Q: What does r2SCAN give for the B–vacancy complex in Pt (platinum) (Fm-3m, cubic) (B next to 5 Pt) (remark: run without spin, though r2SCAN would give the crystal moments)?
A: The shortest B-Pt distance is 2.04 Å and the distance of B from the nearest ideal Pt site (a vacated one) is 1.83 Å.